First-principles data

We ran rVV10 on a neutral H_i center in MnFeBr4 in R-3m (24-atom supercell, referenced to the pure elements) (remark: doubtful: the cell, or its vacuum, may be too small for this result) and found that its energy of formation is 0.9 eV. We ran r2SCAN+rVV10 on a neutral Va_Sb center (site 1 of 4) in Sb8Se3 in C2/m (44-atom simulation cell, Se-rich chemical potentials) (remark: doubtful: it includes the strain energy of another functional's geometry) and found that its energy of formation is 1.1 eV. We ran GGA-PBEsol on a neutral Va_Nb center (10-fold site) in Nb4Sn3 in I4/mmm (35-atom simulation cell, Nb-rich chemical potentials) and found that its energy of formation is 2.0 eV. When a neutral Va_Pt center (site 2 of 3) in Pt5Sn in Cmmm (36-atom simulation cell, Sn-rich chemical potentials) is calculated with MACE-MPA-0 (machine-learned potential), the energy of formation is 0.7 eV.